First-principles data

According to EAM (force field), the (110) surface of Ta2Mo3 (space group P4/mmm) (4.5 Å film) has a surface energy σ of 2.14 J/m².

At the WC level, an YAsSe(010) slab (space group Pnma) (d_slab = 9.6 Å) shows an electron work function of 4.66 eV.

At the TASK level, a ZnAlAsSe(112̄0) slab (space group R3m) (d_slab = 8.0 Å) shows a CBM depth below vacuum of 3.03 eV.

According to DFT-HSE06, Cu₂ZnGeTeSe₃ (space group P1) has a calculated band gap Eg of 0.97 eV.

At the MACE-MPA-0 (machine-learned potential) level, a neutral Bi vacancy in Bi (space group P63/mmc) (32-atom cell, from the pure elements) shows a ΔEf of 0.72 eV. As measured, Bi (rhombohedral, R-3m) has a vacancy formation energy of 0.35 eV.

At the PBEsol+DMFT level, a TaCrB₄(112̄0) slab (space group P6/mmm) (d_slab = 4.6 Å) shows a maximum dynamically screened moment of a d shell in the paramagnetic state of 0.236 μB, a maximum short-time (τ = 0) d-shell moment of 1.933 μB and a quasiparticle mass enhancement of 1.167.

According to DFT-HSE06, a 2D form of In₃GaTe₃Se (remark: doubtful) has a VBM depth below vacuum of 5.84 eV.

According to DFT-r2SCAN, Cu4SnSiS6 (space group Cm) has a volumetric mass density of 4.390 g cm⁻³, an average nearest-neighbor distance of 2.228 angstrom, a lattice constant a of 6.494 angstrom, a lattice parameter b of 11.22 angstrom, a c of 6.495 angstrom and a conventional unit-cell parameter β of 108.5 °.